Y8AuGe5 in I-4, tetragonal
functional: HSE06
DOS near E_F (about ±0.4 eV): 0.395 states/eV per atom

Nb3Ru in Pm-3n, cubic
functional: HISS
DOS near E_F (about ±0.4 eV): 0.485 states/eV per atom

AuCuIn(001) slab in I4/mmm, tetragonal, 13.6 Å thick layer
functional: r2SCAN+SOC
DOS near E_F (about ±0.2 eV): 0.332 states/eV per atom

alpha-Mg2C3(001) slab, 9.3 Å thick layer
functional: HSE06
ionization energy: 4.0 eV

In3AsSb2 in Cm, monoclinic, neutral As-on-Sb antisite (As_Sb) (next to 5 In and 1 Sb), 24-atom supercell
functional: PBEsol
DOS near E_F (about ±0.4 eV): 0.370 states/eV per atom

KNa2Sb, (110) film, approximately 8 Å thick, with In on the outermost Na sites
functional: PBEsol
average nearest-neighbor distance ⟨d_NN⟩: 3.317 Å
thickness excluding van der Waals radii: 7.459 Å
distance from a substituted site to the nearest host atom in the film: 3.300 Å

stannite Cu2ZnGeS4 in I-42m, Ni substituting for Cu, 1 in 10
functional: PBEsol
computed energy separation between the highest filled and lowest empty states: 0.000 eV

Ga7PSb6 in P1, triclinic
functional: mBEEF
computed width of the largest electronic gap close to E_F: 0.224 eV
computed energy separation between the highest filled and lowest empty states: 0.224 eV

L12 PtCu3, Pd substituting for Pt (Pd_Pt), on 1 of 8 sublattice sites
functional: r2SCAN+SOC
DOS near E_F (about ±0.4 eV): 0.470 states/eV per atom

Cu5Hg2Ga in Fmmm, orthorhombic
functional: WC
DOS near E_F (about ±0.4 eV): 0.236 states/eV per atom

SrTi3O7 in P21/m, monoclinic
functional: PBEsol
hole effective mass m_h* harmonically averaged over directions: 2.191 mₑ
median energy of optical excitations: 6.234 eV

Ti4RuAlN2(11-20) slab in P-6m2, hexagonal, 5.9 Å thick layer
functional: r2SCAN+SOC
DOS near E_F (about ±0.2 eV): 0.596 states/eV per atom